Relaxed structures from a DFT study of perovskite SrZrO3 with 1 N for O and 1 F for O in 8 formula units; lowest arrangement found, stress-free

They can include metastable forms, forms that only their symmetry keeps from distorting, and reference structures, such as a clean host or a free molecule. Many lattices were held, and may come from another functional. Learned potentials proposed many of the starting structures, and made any amorphous part.

A crystal, started in the perovskite structure (Sr8Zr8NO22F), loosely relaxed in PBEsol with the lattice free:
{"group": "Pm", "cell": {"a": 8.175, "b": 8.235, "c": 8.177, "beta": 90.49}, "sites": [["F", "1b", 0.8111, 0.5, 0.2829], ["N", "1a", 0.697, 0, 0.2142], ["O", "1a", 0.2046, 0, 0.7229], ["O", "1a", 0.277, 0, 0.298], ["O", "1a", 0.7793, 0, 0.7953], ["O", "1b", 0.2203, 0.5, 0.2031], ["O", "1b", 0.2957, 0.5, 0.7781], ["O", "1b", 0.724, 0.5, 0.6987], ["O", "2c", 0.0012, 0.2162, 0.2134], ["O", "2c", 0.0015, 0.2914, 0.7851], ["O", "2c", 0.2167, 0.2901, 0.5008], ["O", "2c", 0.287, 0.2102, 0.0005], ["O", "2c", 0.501, 0.2102, 0.7156], ["O", "2c", 0.5019, 0.3018, 0.2845], ["O", "2c", 0.7197, 0.3021, 0.9995], ["O", "2c", 0.7879, 0.2155, 0.4992], ["Sr", "1a", 0.011, 0, 0.4816], ["Sr", "1a", 0.018, 0, 0.9915], ["Sr", "1a", 0.5072, 0, 0.971], ["Sr", "1a", 0.516, 0, 0.4916], ["Sr", "1b", 0.4784, 0.5, 0.5146], ["Sr", "1b", 0.4869, 0.5, 0.0206], ["Sr", "1b", 0.9812, 0.5, 0.011], ["Sr", "1b", 0.993, 0.5, 0.5246], ["Zr", "2c", 0.25, 0.25, 0.7512], ["Zr", "2c", 0.2515, 0.2513, 0.2503], ["Zr", "2c", 0.7461, 0.2331, 0.2449], ["Zr", "2c", 0.7511, 0.2515, 0.7493]]}

A crystal, started in the perovskite structure (1 F, 1 N, 22 O, 8 Sr and 8 Zr atoms), relaxed in PBEsol with the lattice free:
40
Lattice="8.255 -0.041 -0.005 -0.0409 8.1729 -0.0001 -0.005 -0.0001 8.1567" pbc="T T T"
O 2.286 2.382 0.009
Sr 0.104 3.893 0.02
O 1.72 5.832 0.012
O 6.369 6.448 -0.003
F 4.11 5.699 1.639
O 0.006 1.699 1.735
O 6.422 3.998 1.673
O 2.427 8.105 1.73
Zr 2.08 1.972 2.046
Zr 6.187 1.955 2.035
Zr 1.914 6.098 2.098
Zr 6.316 6.074 2.064
O 5.765 8.081 2.333
O 4.133 2.278 2.358
O 1.812 4.023 2.401
N -0.015 6.413 2.416
Sr 4.041 0.102 4.082
Sr 8.107 0.055 4.131
O 1.854 1.592 4.091
O 6.572 2.185 4.076
Sr 3.941 4.09 4.099
Sr 8.152 4.134 4.102
O 5.884 5.634 4.075
O 2.553 6.275 4.085
O 4.133 2.27 5.835
O 1.767 4.022 5.786
O -0.01 6.354 5.812
O 5.881 8.089 5.775
Zr 2.065 1.98 6.132
Zr 6.201 1.958 6.121
Zr 6.167 6.039 6.106
Zr 2.066 6.062 6.126
O 0.006 1.702 6.439
O 6.493 3.997 6.454
O 4.12 5.753 6.468
O 2.33 8.11 6.451
O 5.804 1.712 8.149
Sr 4.297 3.864 8.124
Sr 4.217 7.941 8.151
Sr 0.127 8.006 8.153

A crystal, started in the perovskite structure (1 F, 1 N, 22 O, 8 Sr and 8 Zr atoms), relaxed in r2SCAN+rVV10 with the lattice free:
40
Lattice="8.2739 -0.0308 -0.0047 -0.0309 8.1938 0.0005 -0.0047 0.0005 8.1811" pbc="T T T"
O 2.291 2.372 0.008
Sr 0.105 3.914 0.018
O 1.756 5.844 0.012
O 6.387 6.46 -0.002
O 0.007 1.708 1.749
O 6.435 4.017 1.689
F 4.129 5.725 1.665
O 2.442 8.128 1.745
Zr 6.202 1.968 2.041
Zr 2.087 1.978 2.053
Zr 1.926 6.115 2.103
Zr 6.34 6.098 2.071
O 5.792 8.111 2.332
O 4.144 2.287 2.353
O 1.829 4.034 2.397
N -0.005 6.423 2.411
Sr 4.058 0.094 4.095
Sr 8.133 0.062 4.147
O 1.859 1.611 4.103
O 6.572 2.199 4.088
Sr 3.972 4.102 4.106
Sr 8.182 4.137 4.115
O 5.903 5.676 4.088
O 2.556 6.289 4.098
O 1.779 4.034 5.814
O -0.001 6.368 5.842
O 5.911 8.119 5.804
O 4.144 2.277 5.859
Zr 2.074 1.988 6.149
Zr 6.214 1.973 6.141
Zr 2.079 6.08 6.144
Zr 6.189 6.063 6.126
O 0.008 1.712 6.445
O 6.51 4.017 6.463
O 4.138 5.778 6.479
O 2.34 8.133 6.461
O 5.835 1.727 8.174
Sr 4.293 3.892 8.157
Sr 0.127 8.036 8.173
Sr 4.23 7.976 8.177

A crystal, started in the perovskite structure (1 F, 1 N, 22 O, 8 Sr and 8 Zr atoms), relaxed in LDA with the lattice free:
40
Lattice="8.1836 -0.0447 -0.0051 -0.0446 8.1056 -0.0002 -0.0051 -0.0002 8.0858" pbc="T T T"
O 2.267 2.382 0.01
Sr 0.108 3.854 0.02
O 1.697 5.776 0.013
O 6.317 6.407 -0.004
O 6.366 3.962 1.64
F 4.072 5.647 1.612
O 0.003 1.677 1.706
O 2.411 8.038 1.704
Zr 6.131 1.935 2.015
Zr 2.059 1.954 2.028
Zr 6.253 6.02 2.045
Zr 1.901 6.047 2.082
O 5.698 8.01 2.32
O 4.094 2.266 2.351
O 1.789 3.99 2.397
N -0.017 6.369 2.405
Sr 3.999 0.116 4.046
O 6.526 2.169 4.039
O 5.83 5.564 4.038
O 2.551 6.227 4.05
Sr 8.023 0.057 4.095
O 1.828 1.562 4.057
Sr 3.897 4.058 4.063
Sr 8.071 4.105 4.067
O 1.737 3.989 5.723
O 5.816 8.019 5.71
O 4.094 2.261 5.773
O -0.011 6.315 5.753
Zr 6.145 1.939 6.069
Zr 2.045 1.962 6.08
Zr 2.047 6.012 6.07
Zr 6.112 5.987 6.052
O 0.004 1.676 6.397
O 6.448 3.961 6.409
O 4.084 5.692 6.423
O 2.317 8.042 6.409
O 5.73 1.688 8.077
Sr 4.266 3.827 8.056
Sr 0.137 7.93 8.082
Sr 4.182 7.856 8.082
